wulfenite (MoO₄Pb) by DFT-HSE06 -> calculated smallest direct gap 3.88 eV
Ge₃Te₅Zn₂ [R3m] by DFT-HSE06 -> calculated smallest direct gap 1.41 eV, calculated band gap in the presence of spin-orbit coupling 1.12 eV
AcKS₂ [I4₁/amd] by DFT-HSE06 -> calculated smallest direct gap 3.50 eV, calculated band gap in the presence of spin-orbit coupling 3.42 eV
CaMgO₄Zn₂ [Pmn2₁] by DFT-HSE06 -> calculated smallest direct gap 3.76 eV
Li₂Nb₄O₁₁ [R-3c] by DFT-HSE06 -> calculated smallest direct gap 4.43 eV, calculated band gap in the presence of spin-orbit coupling 4.12 eV, volumetric mass density 4.61 g/cm3, decomposition energy ΔE_d (compound minus competing phases) 42 meV per atom
TlCuCdS2 [I-4m2] by DFT-HSE06 -> calculated smallest direct gap 1.76 eV, calculated band gap in the presence of spin-orbit coupling 1.58 eV
InSnI3 [Pnma] by DFT-HSE06 -> calculated smallest direct gap 1.54 eV
CrLa₃S₆ [Pnnm] by DFT-HSE06 -> calculated smallest direct gap 1.18 eV
CdInPS [Pmm2] by DFT-HSE06 -> calculated smallest direct gap 1.16 eV
Tm5Lu3O12 [R-3] by DFT-HSE06 (remark: 4f levels left out) -> calculated smallest direct gap 5.52 eV
As₂Be₃SiTe₂ [P-4m2] by DFT-HSE06 -> calculated smallest direct gap 1.49 eV
BK₃Se₃ [P6₃/m] by DFT-r2SCAN -> calculated smallest direct gap 2.53 eV
Mn₅S₈Sc₂ [I-4m2] by DFT-HSE06 -> calculated smallest direct gap 3.06 eV
FeGa₂N₃ [Cmc2₁] by DFT-HSE06 -> calculated smallest direct gap 3.58 eV
As₄CdGeIn₂ [I-4] by DFT-HSE06 -> calculated smallest direct gap 0.10 eV
Cu₁₂O₁₃Rb₁₄ [Pm-3m] by r²SCAN+U -> calculated smallest direct gap 0.62 eV
CuMgSb [I-4c2] by DFT-HSE06 -> calculated smallest direct gap 0.71 eV
F₂Gd₂O₄TeY₂ [R-3m] by DFT-HSE06 -> calculated smallest direct gap 1.72 eV
ScGaO3 [R3m] by DFT-HSE06 -> calculated smallest direct gap 4.82 eV, calculated band gap in the presence of spin-orbit coupling 4.82 eV
Ag3TaSe4 [P-43m] by DFT-HSE06 -> calculated smallest direct gap 2.98 eV, volumetric mass density 5.45 g/cm3
HgIn2Se2 [P-3m1] by DFT-HSE06 -> calculated smallest direct gap 1.07 eV, calculated band gap in the presence of spin-orbit coupling 1.04 eV
Al₂O₆W [P4₂/mnm] by DFT-HSE06 -> calculated smallest direct gap 3.14 eV, volumetric mass density 6.43 g/cm3
B₆GeNa [Cmcm] by DFT-HSE06 -> calculated smallest direct gap 3.17 eV
Ba₂FO₄RbSi [I4/mcm] by HSEsol -> calculated smallest direct gap 6.23 eV, volumetric mass density 5.30 g/cm3, decomposition energy ΔE_d (compound minus competing phases) 39 meV per atom
O₁₁SrTa₄ [P6₃22] by DFT-HSE06 -> calculated smallest direct gap 5.21 eV, calculated band gap in the presence of spin-orbit coupling 4.88 eV
F₂GeO [Pna2₁] by DFT-HSE06 -> calculated smallest direct gap 6.71 eV, volumetric mass density 3.01 g/cm3, decomposition energy ΔE_d (compound minus competing phases) -1 meV per atom
Al3BS6 [P63] by DFT-HSE06 -> calculated smallest direct gap 4.10 eV
Ca3CdTe2Br4 [R3m] by HSE06+D3 -> calculated smallest direct gap 2.75 eV, volumetric mass density 4.44 g/cm3, decomposition energy ΔE_d (compound minus competing phases) 42 meV per atom
CaO₅Sn₂ [Cmcm] by DFT-r2SCAN -> calculated smallest direct gap 2.32 eV
AsCd₂InS₂ [Imm2] by DFT-HSE06 -> calculated smallest direct gap 1.25 eV, calculated band gap in the presence of spin-orbit coupling 1.23 eV, volumetric mass density 4.98 g/cm3, decomposition energy ΔE_d (compound minus competing phases) 34 meV per atom
OsAs2P2 [P21/c] by DFT-HSE06 -> calculated smallest direct gap 1.09 eV
Ge₂Sn₁₇ [P1] by DFT-HSE06 -> calculated smallest direct gap 0.46 eV